We ran r2SCAN+rVV10 on an antiparallel-stacked PtS2 bilayer (interlayer sliding, AbC AcB → AbC BaC) (biaxially strained by +4%, stacking written from the bottom layer up, anion sites capitalized) (remark: not checked against measurements) and found that its maximum lateral force per unit area during interlayer sliding is 562 MPa, its C11 (2D, monolayer) is 84.1 N/m and its C12 (2D, monolayer) is 14.0 N/m.
We ran DFT (LDA) on a parallel bilayer heterostructure with the top PtSe2 layer translated over the bottom GaSe layer from AbbA BcA to AbbA CaB stacking (stacking notation starts at the bottom, capitals mark anions, common in-plane lattice imposed on the layers) (remark: not checked against measurements) and found that its peak interlayer shear stress (out of AbbA CaB stacking) is 426 MPa.
When a bilayer of GaSe-type In2SSe (Se-In-In-S from the bottom) on InSe sliding from AbbA BaaB to AbbA CbbC stacking (stacking notation starts at the bottom, capitals mark anions, common in-plane lattice imposed on the layers) is calculated with DFT (LDA) (remark: not checked against measurements), the peak interlayer shear stress (out of AbbA CbbC stacking) is 381 MPa.
When a bilayer of WSSe (S-W-Se from the bottom) sliding from AbA BcB to AbA CaC stacking (stacking order: bottom → top, anions: uppercase) is calculated with DFT (LDA) (remark: not checked against measurements), the peak interlayer shear stress (out of AbA BcB stacking) is 687 MPa.
We ran DFT (LDA) on a parallel-stacked heterobilayer of SnSe2 on ZrSe2 switched from AbC AbC to AbC BcA by interlayer sliding (stacking notation starts at the bottom, capitals mark anions, common in-plane lattice imposed on the layers) (remark: not checked against measurements) and found that its peak interlayer shear stress (out of AbC AbC stacking) is 526 MPa.
We ran DFT (LDA) on an antiparallel bilayer of H-WTe2 on H-MoTe2 sliding from AbA BaB to AbA CbC stacking (sites lettered from the bottom, anions in capitals, strained to a common lattice) (remark: not checked against measurements) and found that its maximum interlayer shear stress for sliding out of AbA BaB stacking is 1118 MPa.
We ran DFT (LDA) on a bilayer of WSSe (Se-W-S from the bottom) on MoSSe (Se-Mo-S from the bottom) sliding from AbA BcB to AbA CaC stacking (stacking notation starts at the bottom, capitals mark anions, common in-plane lattice imposed on the layers) (remark: not checked against measurements) and found that its maximum interlayer shear stress for sliding out of AbA CaC stacking is 762 MPa.
We ran DFT (LDA) on a bilayer of WSSe (S-W-Se from the bottom) on MoSe2 sliding from AbA BaB to AbA CbC stacking (stacking notation starts at the bottom, capitals mark anions, common in-plane lattice imposed on the layers) (remark: not checked against measurements) and found that its maximum interlayer shear stress for sliding out of AbA BaB stacking is 735 MPa.
When a parallel bilayer of MgCl2 on H-MoTe2 sliding from AbA BcA to AbA CaB stacking (stacking notation starts at the bottom, capitals mark anions, common in-plane lattice imposed on the layers) is calculated with DFT (LDA) (remark: not checked against measurements), the peak interlayer shear stress (out of AbA BcA stacking) is 296 MPa.
When a bilayer of H-WSTe (Te-W-S from the bottom) on MoSe2 sliding from AbA BaB to AbA CbC stacking (sites lettered from the bottom, anions in capitals, strained to a common lattice) is calculated with DFT (LDA) (remark: not checked against measurements), the maximum interlayer shear stress for sliding out of AbA BaB stacking is 1097 MPa.
We ran r2SCAN+rVV10 on a parallel bilayer heterostructure with the top SnSe2 layer translated over the bottom GaSe layer from AbbA BcA to AbbA CaB stacking (stacking notation starts at the bottom, capitals mark anions, common in-plane lattice imposed on the layers) (remark: not checked against measurements; the shear stress is rough) and found that its peak interlayer shear stress (out of AbbA BcA stacking) is 294 MPa.